Calculated properties

In₃PtRh₂Zr₂Sc in Amm2 / DFT (LDA) / net magnetization: 0.00 μB per atom
InCu₃ in I4/mmm / DFT (r2SCAN) / ρ(300 K): 4.3 uOhm cm
Rh₃Pa₃Sb₄ in I4̄3d / DFT (r2SCAN) (remark: without LO-TO splitting) / highest optical phonon frequency at Γ: 213 1/cm
Al₂₀Li₄O₃₁ in P1 / DFT (r2SCAN) / atomic volume: 9.0 Å^3/atom
In2Ga2SnTe4 in C2, temperature: 600, bands: hse06, carriers: electrons, doping: 19 / phonons at Γ and the response to a field (r2SCAN+rVV10) / static relative permittivity supplied to AMSET: 13.7 / effective polar-mode energy Epo: 18 meV
cubic gadolinium pyrogermanate, temperature: 300 / DFT (r2SCAN) (remark: without scattering by spins) / largest eigenvalue of κ_lat (r2SCAN, phonon BTE, T = 300 K): 6.37 W/m-K / direction-averaged phonon thermal conductivity of the isotopically pure crystal at 300 K from the Boltzmann transport equation with r2SCAN: 6.44 W/m-K / lattice contribution to the thermal conductivity along a at 300 K (Boltzmann transport, r2SCAN functional): 6.37 W/m-K / b-axis κl at T = 300 K obtained by solving the BTE with the r²SCAN functional: 6.37 W/m-K / phonon thermal conductivity along the c axis at 300 K from r2SCAN Boltzmann transport calculations: 6.37 W/m-K
Ir₃Rh₂AgSb₄Te₂Se₆ in P3 / r2SCAN+rVV10 / net magnetization: 0.00 μB per atom
LaAcAl2O6 in Fm-3m / DFT (r2SCAN) / ε_elec from r2SCAN: 4.30
NbTi (010) surface in Cmmm / DFT (r2SCAN) / E_surf: 2.00 J m⁻²
GaSc₄Ge₃O₄ in P4̄m2 / DFT (r2SCAN) / atomic volume: 15.7 Å^3/atom
GaLaSbO in R3̄m, temperature: 300 / Boltzmann equation in PET-MAD, on a structure that the potential relaxed and DFT didn't / average κL at 300 K (MLIP, BTE): 5.97 W/m-K / MLIP-BTE lattice thermal conductivity κL in the best-conducting direction at 300 K: 6.33 W/m-K / phonon thermal conductivity κph in the direction where it is lowest, from the Boltzmann equation with an ML potential at 300 K: 5.24 W/m-K / lattice thermal conductivity anisotropy ratio κ_max/κ_min at 300 K (BTE, machine-learned potential): 1.21 / isotopically pure mean κL at 300 K (MLIP, BTE): 5.99 W/m-K / mode-averaged relative phonon linewidth ⟨Γ/ω⟩ (MLFF + BTE, 300 K): 1.96 %
Ga2AlP3 in P3m1 / the Wannier-Mott model (on r2SCAN's masses and permittivity) (remark: by the Wannier-Mott model) / theoretical binding energy of the exciton associated with the optical gap: 0.02 eV
GaLiGe₂Si₅As₂ in P1 / hybrid DFT (HSE06) / theoretical minimum direct band gap: 1.62 eV
AuAgLi₂S₂ in C2/m / r2SCANh / net magnetization: 0.00 μB per atom
LiInPb2 in P4/mmm, (100) surface / DFT (r2SCAN) / E_surf: 0.39 J m⁻²
Ge₃Te₄ in R3̄m / phonons alone in r2SCAN, at 300 K / electron MFP at 300 K from r²SCAN: 3.2 nm
Rb₂MoO₄ (rubidium molybdate) in C2/m / hybrid DFT (HSE06) / theoretical minimum direct band gap: 6.10 eV / bandgap calculated with spin–orbit coupling (SOC): 5.97 eV
Be₃NiMoTa (022̄1) surface in R3m, spin-paired calculation / DFT (r2SCAN) / E_surf: 2.79 J m⁻²
ZrSiO4 in I41/amd / hybrid DFT (HSE06) / theoretical minimum direct band gap: 6.73 eV
Föppl-structure lithium peroxide / DFT (r2SCAN) / formation energy: -1.53 eV/atom [experiment: formation enthalpy = -634.3 kJ/mol, or -1.644 eV/atom (298.15 K)]
TiHfB₄ in P6/mmm / DFT (r2SCAN) / crystallographic density Dx: 8.11 g/cm^3 / formation energy ΔEcp relative to the most competing phases: 12 meV atom⁻¹ / cohesive energy: 7.05 eV/atom / DOS at the Fermi level: 0.11 per eV per atom
Bi2FeTa3O12 in Pc / r2SCANh / net magnetization: 0.00 μB per atom
LiAgCdSnSe4 in I-4 / hybrid DFT (HSE06) / theoretical minimum direct band gap: 1.60 eV
LiCaPO₄ (lithium calcium phosphate) in P31c / DFT (r2SCAN) / theoretical energy band gap: 5.79 eV
Pt₃CaO₆ in C2/m / DFT (r2SCAN) / shear elastic modulus: 48 GPa / elastic modulus (E): 113 GPa
TlYTe4 in P4/nbm, (001) surface / r2SCAN+rVV10 / E_surf: 0.28 J m⁻²
Ag₂Li₃F₄ in R3̄m / r2SCAN, harmonic / min. optical phonon freq. at Γ (DFT-r2SCAN, neg. if imag.): 46 1/cm / maximum Γ-point phonon frequency ω_max (r²SCAN, no non-analytic term correction): 608 1/cm / softest cell-doubling zone-boundary phonon in r2SCAN (imaginary frequencies given as negative): 22 1/cm / most negative vibrational frequency with the r2SCAN meta-GGA (0 if all frequencies are real): 0 1/cm / upper limit of the r2SCAN phonon spectrum: 608 1/cm / r2SCAN phonon frequency averaged over all modes: 258 1/cm
AlMgCaSiP in P3m1 / DFT (r2SCAN) / crystallographic density Dx: 2.35 g/cm^3 / formation energy ΔEcp relative to the most competing phases: 23 meV atom⁻¹ / cohesive energy: 3.82 eV/atom
LiVMoO6 in R3 / r2SCAN+rVV10 / B0: 85 GPa
Ru₂ScGe₂ in I4/mmm, element: Sc / r2SCAN, harmonic / 1D u_rms(Sc) at 298 K (r2SCAN): 0.133 Å
Bi₂Sn₂O₇ (bismuth pyrostannate) in P2₁2₁2₁, (100) slab / DFT (r2SCAN) / valence band maximum below the vacuum level: 6.32 eV
cristobalite-type BAsO4 in I-4 / DD-r2SCANH with spin-orbit coupling / theoretical energy band gap: 9.07 eV